Simulation summary

Formula  Case  Theory  Remark  Result
substitutional germanium (Ge_Hf) near the interface in an amorphous HfO<sub>2</sub>-on-SiO<sub>2</sub> stack, both layers amorphous  interface 2, depth 0.1 Å into a-HfO<sub>2</sub>, 7 oxygen neighbors  r2SCAN meta-GGA  one site in one model; a metastable level in HSE06; the same calculation in HSE06 missed its lab check  (0/-1) charge transition level above the VBM of amorphous HfO<sub>2</sub> 2.70 eV
oxygen vacancy near the a-HfO<sub>2</sub>/a-Al<sub>2</sub>O<sub>3</sub> interface  a-Al<sub>2</sub>O<sub>3</sub> side, 0.1 Å from interface 1, local coordination 1 Al + 2 Hf  r2SCAN meta-GGA  one site in one model; a metastable level in HSE06; a nearby site is lower; a lower state of another sort isn't counted; the same calculation in HSE06 missed its lab check  (+1/0) charge transition level above the VBM of amorphous HfO<sub>2</sub> 3.17 eV